Task: estimate the HSE06-D3(BJ)//r2SCAN+rVV10 result for the reaction O-H* + SiMe3Cl + H2O → O-SiMe3* + HCl + H2O (first ligand exchange) on α-cristobalite SiO2(101) with 4.9 single silanols per nm² (1.63 nm² cell) (remark: not checked against measurements).
Answer: pre-reaction co-adsorption energy of both molecules, negative for binding -1.34 eV, energy of the separated products relative to the separated reactants -0.29 eV, energy of the separated products relative to the separated reactants, at the best site found -0.38 eV, product-complex energy relative to the separated reactants (products adsorbed, not yet desorbed) -1.14 eV and energy change on desorption of both gaseous reaction products 0.85 eV

Task: estimate the harmonic transition-state theory on optB88-vdW//rev-vdW-DF2 result for the reaction MoO(HCl)(NH)Cl3* → MoO(NH)Cl3* + HCl* on Mo/N-terminated β-Mo2N(001) (remark: the same calculation in rev-vdW-DF2 missed its lab check on barriers; no saddle, as the path falls straight to the products).
Answer: log₁₀ of the forward rate constant k$_f$ (s⁻¹) at 200 °C 12.8, log₁₀ of the forward rate constant k$_f$ (s⁻¹) at 300 °C 12.8, log₁₀ of the forward rate constant k$_f$ (s⁻¹) at 400 °C 12.8 and log₁₀(k_−1/s⁻¹), reverse step, per site with θ = 1 for each reacting adsorbate, T = 300 °C 0.9

Task: estimate the PBEsol on r2SCAN+rVV10 geometries result for rutile-structured TiO$_2$ ((110) film at +3% biaxial strain, space group Ima2, the ideal rutile cell's axes a ≤ b) (remark: this method missed its lab check).
Answer: optical dielectric constant ε$_{opt}$ (E ∥ a) 6.90, optical dielectric constant along the b axis 6.90 and optical dielectric constant along the c axis 8.28

Q: What does transition-state theory on HSE06-D3(BJ)//r2SCAN+rVV10 give for the reaction O-H* + Hf(NMe2)4 → O-Hf(NMe2)3* + HNMe2 (Hf(NMe2)4 = tetrakis(dimethylamido)hafnium) at a full inhibitor layer of 1,3-dimethylimidazol-2-ylidene (bound by IMe + H* → C5H9N2*; 0.8 per nm²) on a-HfO$_2$ slab with 6.7 surface OH per nm² (1.19 nm² periodic slab, gas held at 10 Pa) (remark: not checked against measurements; crowded by its periodic images; one patch of a glass that a learned potential made; with estimated vibrations)?
A: The log10 of the net turnover frequency in s⁻¹ at 150 °C, neglecting competing reactions is 4.1, the log10 of the net turnover frequency in s⁻¹ at 250 °C, neglecting competing reactions is 4.1 and the log10 of the net turnover frequency in s⁻¹ at 350 °C, neglecting competing reactions is 4.0.

Q: What does transition-state theory on r2SCAN+rVV10 give for the reaction B-O + HCl → B-Cl + H-O of one molecule with one B-O bond in borophosphosilicate glass (BPSG) with 3 B and 2 P atoms per 14 Si atoms (Si$_{28}$B$_6$P$_4$O$_{75}$ cell) (single site picked for low TS energy, d(B–O) = 1.37 Å, attacked B coordination 3 O, leaving O coordination 1 B + 1 Si, ∠B–O–Si = 127°) (remark: not checked against measurements; the glass is a bond-switching model; the attacked bond doesn't fully break; no tunnelling or back reaction)?
A: The log10 of the pre-exponential factor in s⁻¹ at 900 °C, including the zero-point contribution is 12.8.

Task: estimate the HSE06 result for NH on Se's site in free-standing monolayer 2H-MoSe2 (remark: such sites, shapes and spins missed their lab check).
Answer: μ$_{spin}$, net, at charge 0 0.0 Bohr magnetons

Task: estimate the HSE06+rVV10 on r2SCAN+rVV10 geometries result for one antimony atom on an unsupported 1H-phase MoSe$_2$ monolayer with one selenium vacancy on the upper side (remark: not checked against measurements).
Answer: ΔE‡ for downward passage through the sheet, relative to the landing site on the upper face 6.52 eV and E$_a$ for penetration of the sheet from below, from the landing site 3.01 eV

Q: What does r2SCAN give for a Ga atom (bonded to 4 O at 1.83 to 1.88 Å) (the lower in coupling of 2 such) in amorphous In-Ga-Zn oxide (In:Ga:Zn = 1:2:1) (defect-free, quenched sample 4) (remark: such values missed their lab check; a learned potential made the glass)?
A: The ⁷¹Ga quadrupolar coupling constant C_Q is 11.5 MHz and the quadrupolar asymmetry parameter η$_Q$ is 0.58.

Task: estimate the HSE06 result for a substitutional Pd impurity in cubic diamond (carbon).
Answer: nearest-neighbor Pd-C distance (charge state -1) 1.86 Å, off-center displacement of Pd (charge state -1) 0.00 Å, nearest-neighbor Pd-C distance (charge state -2) 1.85 Å and off-center displacement of Pd (charge state -2) 0.12 Å

Q: What does RPBE on r2SCAN geometries give for amorphous TiN with an Ti vacancy (avg. over sites) (remark: not checked against measurements; a learned potential made the glass; sites were chosen for an easy hop of the host's atom)?
A: The vacancy formation energy relative to bulk Ti is 2.15 eV.

Task: estimate the rev-vdW-DF2 result for MoO(OH)Br$_2$* + H* -> MoOBr$_2$* + H$_2$O* on Mo (321) (remark: this method missed its lab check; only an estimate, as no saddle converged; further bonds break past the saddle).
Answer: E$_a$ relative to separately adsorbed reactants 1.30 eV

Task: estimate the scalar-relativistic CCSD(T) result for the hydrogen–barium neutral-atom pair in isolation (lowest-lying state found, measured from the free-atom dissociation limit) (remark: not checked against measurements).
Answer: E$_{int}$ at R = 0.9 Å 24.39 eV, E$_{int}$ at R = 1 Å 15.91 eV, E$_{int}$ at R = 1.1 Å 10.38 eV, E$_{int}$ at R = 1.2 Å 6.657 eV, E$_{int}$ at R = 1.3 Å 4.078 eV and E$_{int}$ at R = 1.4 Å 2.240 eV

Q: What does CCSD(T)//ωB97X-D3(BJ) give for gaseous CBr3I (name: tribromoiodomethane)?
A: The ionization energy without geometry relaxation is 9.62 eV.

Q: What does r2SCAN give for wurtzite AlN alloyed with B and Y at 4.17% and 4.17% of the cation sites, respectively (fully relaxed, single Al$_{44}$B$_2$Y$_2$N$_{48}$ SQS) (remark: the same calculation in r2SCAN+rVV10 missed its lab check)?
A: The in-plane optical dielectric constant (perpendicular to c) is 4.37 and the ε$_∞$ parallel to c is 4.52.

Task: estimate the PBE0-D3(BJ) result for the gas-phase reaction [Zr(NEtMe)4]2 → 2 Zr(NEtMe)4 (remark: not checked against measurements).
Answer: dissociation enthalpy at 298 K 58.1 kJ mol⁻¹ and entropy of reaction, ΔS$_{rxn}$ (T = 298 K, P = 1 bar) 290 J/(mol K)

Q: What does PBEsol give for polar o-Hf$_{0.5}$Zr$_{0.5}$O$_2$ with 6.25% of the cations replaced by Sc and 1.56% of the O sites left vacant as compensation ((111) film, -3% biaxial strain, one Hf$_{15}$Zr$_{15}$Sc$_2$O$_{63}$ SQS) (remark: not checked against measurements)?
A: The a-axis lattice parameter is 5.161 Å, the b lattice parameter is 4.982 Å and the c is 5.032 Å.

Q: What does HSE06 give for the complex formed by an O self-interstitial and a Ga-on-Zn antisite in IGZO (P2/m) (cation-ordered supercell, global-minimum configuration found per charge state) (remark: not checked against measurements)?
A: The formation energy relative to the unstrained crystal at -1.5% hydrostatic volume strain, charge -1, Fermi energy at the valence band edge is 146 meV, the formation energy relative to the unstrained crystal at +1.5% hydrostatic volume strain, charge -1, Fermi energy at the valence band edge is -155 meV, the formation energy at -2% (001) biaxial strain relative to the unstrained crystal, charge state -1, Fermi level at the valence band maximum is 566 meV, the formation energy at +2% (001) biaxial strain relative to the unstrained crystal, charge state -1, Fermi level at the valence band maximum is -570 meV, the ΔE^f (q = -1, E$_F$ = E$_v$, σ ∥ [100], ε = -1%) is 81 meV and the ΔE^f (q = -1, E$_F$ = E$_v$, σ ∥ [100], ε = +1%) is -75 meV.

Task: estimate the LDA + Kubo-Greenwood on PBEsol geometries result for carbon atoms inserted at random interstitial positions in nickel monosilicide (Pnma) (6.2 defects/100 lattice sites, MLIP-chosen starting site, stationary atoms, direction-averaged) (remark: not checked against measurements; the interstitials may not be on their most stable site; another site could change it twofold or more; many defects may have changed form on relaxing; a cell changed shape, which a film might not allow).
Answer: ρ$_{res}$ 135 μΩ·cm and concentration-normalised residual resistivity of the defects 22 μΩ cm per % of sites

Q: What does r2SCAN give for an O atom (bonded to 4 In; 3.52 Å from the defect) at an O vacancy (charge +2; the missing O was bonded to 3 In and 1 Ga; nearest metals Ga at 2.1 Å, In at 2.2 Å, In at 2.6 Å, In at 2.6 Å and Ga at 3.3 Å) in amorphous In-Ga oxide (In:Ga = 2:1) (remark: not checked against measurements; a learned potential made the glass; without the cell's charged background, about 0.2 eV higher per unit of positive charge; with the core hole its sign may differ)?
A: The initial-state oxygen 1s core-electron binding energy minus its mean value in the film without defects is -0.63 eV and the O 1s binding energy shift in the initial-state approximation, relative to the same atom without the defect is -0.04 eV.

Q: What does harmonic transition-state theory on rev-vdW-DF2 give for the reaction Al(N(CH3)2)(Cp)* → Al(Cp)* + N(CH3)2* on Al-terminated RuAl(100) (remark: this method missed its lab check on barriers)?
A: The log₁₀ of the forward rate constant k$_f$ (s⁻¹) at 200 °C is 4.1, the log₁₀ of the forward rate constant k$_f$ (s⁻¹) at 300 °C is 6.0, the log₁₀ of the forward rate constant k$_f$ (s⁻¹) at 400 °C is 7.3 and the log₁₀(k_−1/s⁻¹), reverse step, per site with θ = 1 for each reacting adsorbate, T = 300 °C is 12.1.

Task: estimate the RPBE ΔSCF on r2SCAN+rVV10 geometries result for a Cl atom (bonded to Mo) of intact adsorbed MoO2Cl2 on bare Co(0001) surface (θ = 1.19 nm⁻²) (remark: its lab check passed, but had no case like this; partly dissociated, with a bond stretched by over 18%; at best metastable, as a reacted form is lower).
Answer: Fermi-referenced Cl 2p3/2 XPS binding energy calibrated to a single measured peak 198.11 eV

Q: What does r2SCAN give for interstitial N at the metastable form of the coincidence interface of Al-terminated θ-CuAl2(001) with N-terminated WC-type TaN(0001) (one solute atom per 1.08 nm², matched at 3:15 surface cells, rotated by 15°, TaN strained by 0.1% and -3.7%) (remark: not checked against measurements; an idealized interface, with no sites tried inside the TaN; the clean interface may be only metastable; a lower structure may exist)?
A: The minimum segregation energy over all sites, referenced to an interstitial site in bulk CuAl$_2$ (negative = attractive) is -0.23 eV.

Q: What does ωB97M-V/SMD//B3LYP-D4 give for the cleavage of the Ge–Si bond by aqueous F⁻ in the Ge(SiH$_3$)$_2$F-SiH$_3$ cluster model of SiGe (3 additional explicit water molecules, 1 M etchant, direct pathway without adduct formation) (remark: this method missed its lab check)?
A: The relative Gibbs energy of the pre-reactive complex (25 °C, separated reactants as zero) is 23.1 kJ mol⁻¹, the Gibbs energy of the transition state relative to the separated reactants (Ge-F forms, Ge-O forms, Ge-Si breaks and H transfer, 25 °C) is 146.3 kJ/mol and the G$_{rel}$ of the product complex (25 °C, reference: infinitely separated reactants) is 2.5 kJ mol⁻¹.

Q: What does r2SCAN+rVV10 give for the etch step HF(g) → F (on 2 Cu) + H (on 2 Cu) (HF breaking its H-F bond) on pristine Cu(100) surface (1.01 nm² supercell)?
A: The F-H separation at the saddle point (bond broken in the reaction) is 1.28 Å and the minimum possible magnitude of the TS imaginary frequency is 1159 cm⁻¹.

Q: What does HSE06 give for the complex formed by F incorporated on the O sublattice and Al incorporated on the Hf sublattice in ordered Hf$_{0.5}$Zr$_{0.5}$O$_2$ (Pc) (ordered alloy, ground-state structure in each charge state) (remark: not checked against measurements)?
A: The defect relaxation volume in charge state -1 at E$_F$ = E$_{VBM}$ is 1.0 Å³ and the V$_{rel}$ (q = -1, E$_F$ = CBM) is -0.7 Å³.

Task: estimate the optB88-vdW//rev-vdW-DF2 result for C adatom on Rh(111) precovered with 13.9 O atoms per nm² (supercell area of 1.01 nm²) (remark: the same calculation in rev-vdW-DF2 missed its lab check on clean surfaces; an adsorbed atom has sunk below the surface).
Answer: energy of formation from CH$_4$(g) and H$_2$(g) 2.17 eV and shift in adsorption energy vs. the clean surface (positive if weaker) 0.70 eV

Task: estimate the ωB97M-V/SMD//B3LYP-D4 result for the aqueous cleavage of the Si-N bond of Si(SiH3)(NH2)2-NHSiH3 (a cluster model of silicon-rich nitride) by HF2⁻ (with 3 extra explicit water molecules and 1 M etchant, via an associative route) (remark: this method missed its lab check; the change with temperature is unreliable; probably overstates the barrier, as another protonated group would leave first; ωB97M-V's Si-N barriers are far below those from measured etch rates).
Answer: effective activation Gibbs energy at 80 °C (maximum rise above the lowest preceding minimum, reactants included) 69.2 kJ mol⁻¹ and decadic logarithm of the Eyring–Polanyi rate per bond in s⁻¹ at 80 °C with etchant at 1 mol dm⁻³ 2.6

Q: What does HISS give for interstitial O in amorphous In-Zn-O with an In/Zn atomic ratio of 5/1 (where, in charge state 0, a peroxide bond joins an O lying 2.11 and 2.27 Å from two In atoms to an O lying 2.15 Å from Zn and 2.23 and 2.23 Å from two In atoms) (remark: a learned potential made the glass; not checked against measurements, and a related check on crystals missed; one site in one model)?
A: The trap depth E$_c$ − E$_t$ (0/−2) is 0.69 eV and the trap level E$_t$ − E$_v$ (0/−2) is 2.12 eV.

Q: What does r2SCAN+rVV10 give for the reaction Si-C + HF → Si-F + H-C of one molecule with one Si-C bond in amorphous SiCN:H with a hydrogen content of 39 at.% (simulation cell Si$_{36}$N$_{22}$C$_{28}$H$_{54}$) (at one 1.85 Å bond picked as typical, with the attacked Si bonded to 1 H, 1 N and 2 C, and the leaving C to 1 H and 3 Si at angles of 106°, 110° and 116° to the bond, in the product) (remark: the glass is a bond-switching model)?
A: The attacked-Si Bader charge is 2.92 e, the Bader charge of the leaving carbon is -1.38 e, the Bader charge on the F atom of the molecule is -0.88 e and the atoms-in-molecules (AIM) net charge of the transferred hydrogen is -0.09 e.

Q: What does RPBE on rescaled rev-vdW-DF2 geometries give for Ru/Si-terminated RuSi(110) (CsCl structure) with one Si atom at a depth of 4.2 Å replaced by Al (remark: the same calculation in rev-vdW-DF2 missed its lab check on pure metals)?
A: The Al-for-Si substitution energy vs. solid aluminum and silicon is -0.44 eV.

Q: What does r2SCAN+rVV10 give for an uncharged 180° domain wall in an SnS-type monolayer of SnS (started on a row with an upper metal, two walls per 6 cells) (remark: not checked against measurements; the wall may be at a saddle, and functionals differ widely)?
A: The σ$_{DW}$ (negative if stripe domains are more stable) is 58.20 meV/Å and the maximum polar displacement between domain walls normalized to the single-domain value is 0.98.

Task: estimate the harmonic transition-state theory on rev-vdW-DF2 result for CH$_2$OH* → CH$_2$* + OH* on Al/Ir-terminated IrAl(110) (remark: this method missed its lab check on barriers).
Answer: log₁₀ of the forward rate constant k$_f$ (s⁻¹) at 200 °C 8.9, log₁₀ of the forward rate constant k$_f$ (s⁻¹) at 300 °C 9.7, log₁₀ of the forward rate constant k$_f$ (s⁻¹) at 400 °C 10.2 and log₁₀(k_−1/s⁻¹), reverse step, per site with θ = 1 for each reacting adsorbate, T = 300 °C 6.1